Computed values

With PBEsol, we obtain for ordered Cd0.25Zn0.375Hg0.375S0.75Se0.25 (P1, triclinic) a hole effective mass (harmonic mean over directions) of 0.178 m_e and an enthalpy of mixing ΔH_mix from the Cm end members CdZn3S3Se and CdHg3S3Se of 3.471 meV per atom. With HSE06+D3, we obtain for InGaAl4Se6 (Cm, monoclinic) a hole effective mass (harmonic mean over directions) of 1.415 m_e and an enthalpy of mixing ΔH_mix from the C2/m end members GaAl2Se3 and InAl2Se3 of 3.184 meV per atom. With PBEsol, we obtain for CsRbAuP (Ama2, orthorhombic) a hole effective mass (harmonic mean over directions) of 1.526 m_e, a GH of 7.03 GPa, a polycrystalline Young's modulus (Hill) of 18.89 GPa, a ν_VRH of 0.344 and a longitudinal acoustic velocity (polycrystalline average) of 2.256 km s⁻¹. Calculations on AuCuGa2O4 (P-6m2) with mBEEF yield a hole effective mass (harmonic mean over directions) of 0.442 m_e. Calculations on ScSbSe2Te (Cm, monoclinic) with LDA (remark: doubtful: the gap is so narrow that the bands may be inverted) yield a hole effective mass (harmonic mean over directions) of 0.309 m_e. With LDA, we obtain for Cs2Rb2ZnBi2 (R-3m) (remark: doubtful: the gap is so narrow that the bands may be inverted) a hole effective mass (harmonic mean over directions) of 1.159 m_e. Calculations on Ba3RaF8 (Pm-3m, cubic) with HISS yield a hole effective mass (harmonic mean over directions) of 2.705 m_e, a GH of 26.05 GPa, a polycrystalline Young's modulus (Hill) of 68.21 GPa, a highest Γ-point phonon frequency of the simulation cell of 323.9 cm^-1, an enthalpy of mixing ΔH_mix from the Fm-3m end members RaF2 and BaF2 of 2.499 meV per atom and a ν_VRH of 0.309. With HSE06+D3(BJ), we obtain for ZrSnS4 (C2/m) (remark: doubtful: differences from other cells or methods may come from unequal k-meshes, smearings or other settings) a hole effective mass (harmonic mean over directions) of 0.742 m_e.